First-principles data

- SrMgCl4 in I41/a: HSE computed electronic band gap 6.64 eV
- Cd1 Cl3 K1 in Pnma, no spin: r²SCAN+rVV10 average volume per atom 28.4 Å^3/atom
- D03 Ta3W in Fm-3m: Eliashberg theory (on r²SCAN's linear response, with PBEsol's spin-orbit correction) clean-limit coherence length (r2SCAN, with any SOC correction) 185 nm, λ × mean-squared phonon energy 158 meV², Allen-Dynes logarithmic average frequency ωln (r2SCAN, any SOC correction included) 13.9 meV
- B4 Hf1 Nb1 in Immm: r²SCAN net magnetic moment μ 0.00 μB per atom
- Cr1 Mn3 Se6(11-26) surface in R-3: r²SCAN surface energy 0.41 J/m²
- Mn7 O12 Pb1 in Im-3: r²SCAN E_form -1.99 eV per atom
- Fe6 Ga6 Ti1 in Immm: r²SCAN net magnetic moment μ 1.06 μB per atom
- S1 Se4 Y5 in I4/mmm: r²SCAN width of the transparency window above the lowest plasmon 0.00 eV, hyperbolic bandwidth 0.00 eV, C* (CIE L*C*h) 40, CIELAB lightness 82, a* value -1, colour coordinate b* 40
- Pt5ZnAl2 in Cmmm: r²SCAN net magnetic moment μ 0.00 μB per atom
- Sc1 Zr1 in P-6m2: r²SCAN E_form 0.03 eV per atom
- Hf1 Ti3 in P6₃/mmc: r²SCAN vF (rms) 3.30 10⁵ m/s, Drude plasma frequency for E ∥ a 3.60 eV, Drude plasma frequency for E ∥ b 3.60 eV, ħω_p,c 3.60 eV
- Al1 As3 Ca3 in Pnma: Boltzmann equation in the hybrid HSE06 proportion of lattice thermal conductivity due to interband phonon tunnelling at 300 K (Boltzmann transport, HSE06) 10.00 %, max-to-min anisotropy ratio of the phonon thermal conductivity at 300 K from HSE06 BTE calculations 2.41, phonon thermal conductivity κph in the direction where it is lowest, from the Boltzmann equation with HSE06 at 300 K 1.45 W/(m·K), mode-averaged relative phonon linewidth ⟨Γ/ω⟩ (HSE06 + BTE, 300 K) 1.40 %, HSE06-BTE ⟨κl⟩ at 300 K 2.21 W/(m·K), directionally averaged HSE06 κL at 300 K with 20 nm grains 1.26 W/(m·K)